When a Si vacancy near the interface of HfO2 on Si(001) (1.6 Å into the Si from interface 2, the lower (001) face of Si against HfO2, at a site bonded to 4 Si, Fermi level at the VBM of Si, against Si) is calculated with HSE (remark: one site in one model; includes a wider rearrangement of the stack; not checked against measurements), the defect formation energy E_f for q = -2 is 4.27 eV. When HF₂⁻/NH₄⁺ etching of the Si-H bond of Si(OH)₃-H in water (3 further explicit waters, etchant at 1 mol/L, its parts already together, associative path) is calculated with DLPNO-CCSD(T)/CBS//B3LYP-D4 plus ωB97M-V/SMD solvation (remark: this method missed its lab check), the overall free-energy barrier ΔG‡ (25 °C, largest climb from the reactants or any earlier minimum) is 65.8 kJ/mol and the per-bond log10 TST rate (rate in s⁻¹) for 1 M preassociated etchant at T = 25 °C is 1.3. We ran LAK on r²SCAN geometries on an O atom (bonded to 2 In and 2 Zn; 2.82 Å from the defect) at interstitial H (charge -1; as H on metal; nearest metals Zn at 1.7 Å, Zn at 1.8 Å, Zn at 2.8 Å, Zn at 3.1 Å and In at 3.5 Å) in amorphous ternary oxide containing indium and zinc in a mole ratio of 1 to 1 (remark: such values missed their lab check; a learned potential made the glass; usually not the lowest form at this charge) and found that its C_Q(¹⁷O) is 2.68 MHz. We ran r²SCAN+rVV10 on the etch step (*N)2(*NH)SiH + HCl(g) → (*N)2(*NH)SiCl + H2(g) (HCl replacing H) on β-Si₃N₄(0001) with surface Si-H and NH densities of 6.0 and 6.0 nm⁻² (1.50 nm² cell) (remark: this method missed its lab check on barriers) and found that its Ea (from the adsorbed state) is 1.47 eV, its ΔE‡ measured from the separated reactants is 1.13 eV and its E(TS) − E(adsorbed products) is 2.16 eV.